- Zn3YMg3(0001) surface (space group #176), 9.1 Å film: HSE06 work function 3.65 eV
- Al2NiTi(110) surface (space group #123), 6.0 Å film: GGA-PBEsol work function 4.40 eV
- ZnRh2Y2(100) surface (space group #15), 9.5 Å film: optB88-vdW work function 3.51 eV
- NiIrCr, (010) thin film, about 8 Å thick (on the ordered crystal's own axes), with W for the outermost Cr: MS1 work function 5.29 eV
- PtAl2, (311) film, about 7 Å thick, with Ni for the outermost Al: HSE06 work function 4.08 eV
- Al2AgMgSr(010) surface (space group #44), 9.0 Å film: HSE12s work function 3.23 eV
- Cu4Ru2La3(010) surface (space group #12), 6.3 Å film: vdW-DF3-opt2 work function 3.73 eV
- NbTi, (110) thin film, about 10 Å thick, with Ga for the outermost Nb: HSE12s work function 4.18 eV
- TiTaAl, (10-10) film, about 8 Å thick, with In for the outermost Al: r²SCAN work function 4.16 eV
- Cu5RuTi6(010) surface (space group #35), 19.6 Å film: HSE06 work function 4.18 eV
- RbCO2(010) surface (space group #55), 16.9 Å film: TASK work function 3.49 eV
- CaMg4Au2 (space group P42/mnm), (001) surface, 11.1 Å film: v2-sregTM work function 3.73 eV